| Crystal | Case | Theory | Remark | Shortest O(adsorbate)-Hf(surface) bond length [Å] | Maximum change in Ru–O bond length upon adsorption [Å] |
|---|---|---|---|---|---|
| RuO4 on amorphous HfO2 with 6.7 OH/nm² | associative (non-dissociative) adsorption at 0.84 nm⁻² | r2SCAN+rVV10 | the gap nearly closes, so it's sensitive to the cell and method; one small patch, and a learned potential made the glass | 2.46 | 0.029 |